We ran GGA-PBE on Mn4PtHg in Pmc21 and found that its atomic volume is 15.2 A^3/atom.

When ordered Sn0.5Ge0.25Si0.25O2 in Cmmm (ε_[010] = -1%, uniaxial) is calculated with GGA-PBEsol, the atomic volume is 10.3 A^3/atom.

We ran GGA-PBEsol on ordered Hf0.5Zr0.25Ti0.25O2 in Pm (ε_[001] = -3.6%, uniaxial) and found that its atomic volume is 10.9 A^3/atom.

When Mg10GeBi in C2 (+0.8% biaxial strain parallel to (001)) is calculated with GGA-PBE, the atomic volume is 23.1 A^3/atom.